## As in place of Si at the Σ = 5 (210) symmetric tilt grain boundary (tilt axis [001]) in fluorite NiSi2, substituting for Si 1.0 Å from the boundary plane, one solute atom per 1.30 nm²
r2SCAN meta-GGA results
remark: not checked against measurements
E_seg relative to a substitutional site in bulk NiSi2 (negative if bound): -0.63 eV

## titanium–iodine neutral-atom pair in isolation, lowest electronic state found, positive if the I end is positive
scalar-relativistic r2SCAN results
dipole moment with the atoms 0.25 Å apart: 1.05 D
dipole moment with the atoms 0.3 Å apart: 0.87 D
dipole moment with the atoms 0.35 Å apart: 1.49 D
dipole moment with the atoms 0.4 Å apart: -1.18 D
dipole moment with the atoms 0.45 Å apart: -2.21 D
dipole moment with the atoms 0.5 Å apart: -1.41 D

## Si(001)-(2×1) with all other surface sites capped by Cl, reaction Cl* + H* → HCl(g) (recombinative desorption) at the two atoms of one dimer (Si-Cl and Ge-H), 2.36 nm² cell
ωB97M-V//r2SCAN+rVV10 with a CCSD(T) cluster correction results
remark: not checked against measurements
reaction energy to the separated products: 2.65 eV
ΔE(ads. products), pre-desorption reaction energy: 2.11 eV
E_des of the gaseous product: 0.54 eV

## dehydrated amorphous SiO2 surface exposing strained silicon atoms and bearing 1.4 free OH groups per square nanometer, C atom (bonded to 3 H and C; 1.8 Å below the adsorbate-free surface's top heavy atom) of intact adsorbed Hf(MeCp)2Me(OMe), coverage 0.69 per nm²
r2SCAN on r2SCAN+rVV10 geometries results
remark: one small patch, and a learned potential made the glass; the surface is metastable, as it has a lower form
ground-state Bader charge of C: 0.00 e
Bader charge on core-ionised C, counting the hole's positive charge: -1.13 e
increase in the adsorbate's Bader electron population with the core hole (an overestimate of the charge transfer): 0.06

## GaN(0001) with 75% of the surface Ga atoms terminated by OH and 25% by H2O, after replacement of 2.9 OH/nm² with Br, removal of one surface atom as GaBr3(g), 1.05 nm² cell
HSE06//r2SCAN+rVV10 results
remark: not checked against measurements; a rebuilt layer, which a real surface needn't reach; an upper bound; the polar slab has an unscreened field; the starting surface has a lower form
energy required for removal at the least strongly held site found, any ligands being taken from the surface: 4.55 eV

## amorphous Ga-Zn oxide (Ga:Zn = 1:2), Zn atom (neighbours O at 1.91, 1.92, 1.98 and 2.31 Å; nearest metal Ga at 2.78 Å; 2.52 Å from the defect) at an O vacancy (charge +2; the missing O was bonded to 1 Ga and 2 Zn; nearest metals Zn at 2.5 Å, Zn at 2.5 Å, Ga at 2.9 Å, Ga at 3.1 Å and Ga at 3.4 Å)
LAK on r2SCAN geometries results
remark: such values missed their lab check; a learned potential made the glass; includes a lasting rearrangement of the glass
⁶⁷Zn NQCC (C_Q): 55.2 MHz
asymmetry parameter of the nuclear quadrupole interaction: 0.20

## BF3 adsorbed on fluorinated α-Al2O3(0001), with 15.3 bridging F per nm², coverage 0.73 per nm², intact
r2SCAN+rVV10 results
adsorbate net charge from Bader analysis: 0.00 e
adsorption-induced change in vacuum level, ΔE_vac: 0.00 eV

## gaseous 2,2,6,6-tetramethyl-3,5-heptanedione (enol) (Hthd), C atom (bonded to 3 H and C; C-C 1.53 Å), isolated molecule
HSE06 ΔSCF on r2SCAN+rVV10 geometries results
binding energy E_b of the carbon 1s level with respect to the vacuum level on a scale anchored to one measured peak: 290.18 eV
C 1s chemical shift referenced to the carbon atom bonded to 4 H in the free CH4 molecule: -0.66 eV

## H3PO4 attack on a Ga(OH)2(H2O)-PH2 cluster representing GaP with Ga–P bond rupture in aqueous medium, 3 further explicit waters, etchant at 1 mol/L, a path on which the metal first binds the new group
PBE0-D3(BJ)/SMD//B3LYP-D4 results
remark: this method missed its lab check; in ωB97M-V/SMD it lies below a neighboring minimum, so is no barrier from that side; includes the metal's uptake of water; the metal may hold too few waters
TS3 free energy vs. free reactants (Ga-P bond rupture, 25 °C): -23.9 kJ/mol

## wet-etch step in which aqueous HF2⁻ breaks the Si-O bond of the SiO2 cluster model SiF3-OSiH3, 3 further explicit waters, etchant at 1 mol/L, associative path
ωB97M-V/SMD//B3LYP-D4 results
remark: this method missed its lab check; rough, as its top isn't a saddle
ΔE‡_elec(gas) contribution to ΔG‡ (25 °C): -33.8 kJ/mol
solvation part of ΔG_act (continuum model, T = 25 °C): 9.2 kJ/mol
ΔZPVE term in ΔG‡ (25 °C): 4.5 kJ/mol
thermal enthalpy term ΔH‡_therm of the Gibbs energy of activation at 25 °C: 4.0 kJ/mol
activation entropy term −TΔS‡ at 25 °C: 42.0 kJ/mol

## bixbyite In2O3, carbon dopant on an indium site (C_In), C2-symmetric In site, charge +1, C relaxed off the site, like an interstitial beside a vacancy, no free-carrier scattering
r2SCAN + T-matrix and Boltzmann transport results
remark: this method missed its lab check on dopants that give free carriers; the defect's scattering is probably a little low; rough, as an atom is too loosely held to be harmonic
lattice thermal conductivity at 300 K for a defect concentration of 1 × 10¹⁷ cm⁻³: 13.4 W m-1 K-1
phononic thermal conductivity at 300 K with 1 × 10¹⁸ defects per cubic centimeter: 13.3 W m-1 K-1
lattice thermal conductivity (LTC) with 1 × 10^19 defects/cm^3 at T = 300 K: 12.5 W m-1 K-1
lattice thermal conductivity at 300 K for a defect concentration of 1 × 10²⁰ cm⁻³: 8.97 W m-1 K-1

## surface reaction POF3_ads → PF2O_ads + F_ads on single-crystal Rh(111)
harmonic transition-state theory on RPBE//rev-vdW-DF2 results
remark: no saddle, as the path falls straight to the products; the reactant is unbound in this method, so this means little
200 °C forward rate constant, log10(k/s⁻¹): 11.1
300 °C forward rate constant, log10(k/s⁻¹): 11.4
400 °C forward rate constant, log10(k/s⁻¹): 11.6

## clean Co(0001), ordered monolayer of the amine C12H27N (R-NH2 → RNH2*, R = dodecyl), 5.44 molecules per nm², 2 per cell
BEEF-vdW on rev-vdW-DF2 geometries results
remark: not checked against measurements
grafting energy per molecule from the vapour onto the ungrafted surface (favourable when negative): -1.04 eV
work function of the surface without the monolayer: 5.14 eV

## single Mo adatom on the Mo_0.75Mn_0.25 surface alloy on Mo(110) (alloyed in the top layer only)
DFT (PBEsol) results
remark: the added element's arrangement is assumed
minimum adatom–Mn distance in the ground-state adsorption geometry: 2.16 Å
height above the topmost atom of the clean surface at the most stable adsorption site: 1.52 Å
Bader charge at the most stable site: -0.06 e
Hirshfeld spin moment (absolute value) of the adsorbed atom at its global-minimum adsorption site: 0.01 Bohr magnetons

## amorphous oxide with a metal composition of In:Ga:Zn = 3:1:1, O atom (neighbours In at 2.18 Å (which has 5 O), In at 2.22 Å (5 O), In at 2.36 Å (6 O), In at 2.39 Å (5 O); 2.61 Å from the defect) at an O vacancy holding one H (charge +1; as H on metal; the missing O was bonded to 3 In and 1 Ga; nearest metals Ga at 2.0 Å, In at 2.3 Å, In at 2.4 Å, In at 2.5 Å and In at 2.9 Å)
HSE06 ΔSCF on r2SCAN geometries results
remark: not checked against measurements; a learned potential made the glass; without the cell's charged background, about 0.2 eV higher per unit of positive charge
O 1s binding energy relative to the average for oxygen in the defect-free film: -0.23 eV

## HfZrO4 [P2_1], hydrogen interstitial (H_i), an ordered alloy, with the pure elements as reservoirs
rev-vdW-DF2 with HSE06 band edges results
remark: a lower state may be missing; not checked against measurements
formation energy ΔE_f with the Fermi level at the center of the bandgap: 0.34 eV
equilibrium charge state for a mid-gap Fermi level: 1 e

## gas-phase reaction Hf(CH3)2Cp2 → Hf(CH2)Cp2 + CH4
ωB97M(2)//PBE0-D3(BJ) results
remark: not checked against measurements
enthalpy of reaction at 298 K: 171.3 kJ/mol

## gas-phase dissociative ionization e⁻ + SiCl(OEt) → SiCl + OEt⁺ (rearranged) + 2 e⁻
PBE0-D3(BJ)//ωB97X-D3(BJ) results
remark: not checked against measurements
thermochemical threshold E_th(0 K): 10.95 eV

## adsorbate-free Si(001)-(2×1), reaction SiF4(g) → SiF3* + F* (dissociative adsorption; the two halves go to the two atoms of one dimer) at whichever two nearby dimer atoms give the lowest path (bare Si and bare Si), 2.36 nm² cell
RPBE//r2SCAN+rVV10 results
remark: r2SCAN+rVV10 missed its lab check on barriers
energy barrier measured from the adsorbed state: 0.48 eV
apparent barrier referenced to separated reactants: 0.57 eV
reverse activation barrier E_a(rev): 1.87 eV
overall energy barrier (largest rise from any state to a later one): 0.57 eV

## H2SO4 attack on a MoO2(OH)-OMoO2OH cluster representing MoO3 with Mo–O bond rupture in aqueous medium, 3 further explicit waters, etchant at 1 mol/L, its parts already together, a path on which the metal first binds the new group
ωB97M-V/C-PCM//B3LYP-D4 results
remark: this method missed its lab check; no saddle was found, so a constrained structure stands in for it; in ωB97M-V/SMD it lies below a neighboring minimum, so is no barrier from that side; includes the metal's uptake of water; the metal may hold too few waters; forms with a further bridge, which can be much lower, were left out
G_rel(TS2) at 25 °C (Mo–O bond rupture, isolated reactants = 0): 27.3 kJ/mol

## cubic Y2O3 [Ia-3], interstitial Mg, in the lowest form on its migration path
HSE06 hybrid DFT results
remark: a rival form or path lies close; not checked against measurements
min eig(P_ij), elastic dipole tensor, q = +2, E_F − E_VBM = 0 (positive for expansion): 8.4 eV
intermediate principal value of the force dipole tensor (elastic dipole, positive for dilation of the crystal) in the +2 charge state, E_F at the valence band top: 9.3 eV
largest principal value of the elastic dipole tensor in charge state +2 with the Fermi level at the VBM (positive for lattice expansion): 11.7 eV

## In-Zn-O in the amorphous phase (In:Zn at. ratio 1:3), O atom (bonded to 4 Zn; 3.97 Å from the defect) at interstitial H (charge +1; as a hydroxyl; nearest metals Zn at 2.2 Å, Zn at 2.3 Å, In at 2.7 Å, In at 2.8 Å and Zn at 2.9 Å)
LAK on r2SCAN geometries results
remark: such values missed their lab check; a learned potential made the glass
C_Q (e²qQ/h) of ¹⁷O: 1.54 MHz

## Si27C18O45H54 model of organosilicate glass (SiCOH) with a methyl-to-silicon ratio of 2:3, one H2 molecule, at one cell's bottleneck, in a ring of 13 Si and 13 O atoms, centred 1.39 Å from the nearest atom of the undisturbed glass, closest contact H to H 2.20 Å
r2SCAN+rVV10 results
remark: the glass is a bond-switching model
jump length across the barrier: 5.2 Å
largest shift in position of a glass atom from before to after the hop: 1.1 Å
energy barrier for that single jump from its higher-energy side at coarser settings: 0.16 eV
activation energy for that single hop out of the deeper well (coarser computational settings): 0.30 eV

## an O vacancy with added F near the interface of orthorhombic Hf0.5Zr0.5O2(100) on amorphous SiO2, 0.3 Å into the orthorhombic Hf0.5Zr0.5O2 from interface 1
r2SCAN meta-GGA results
remark: one site in one model; not checked against measurements
passivation reaction energy (negative if exothermic) exchanging atoms with F2 molecules (Fermi level at mid-gap of orthorhombic Hf0.5Zr0.5O2): -4.65 eV
passivation reaction energy (negative if exothermic) from HF, releasing 1/2 H2 (Fermi level at mid-gap of orthorhombic Hf0.5Zr0.5O2): -1.83 eV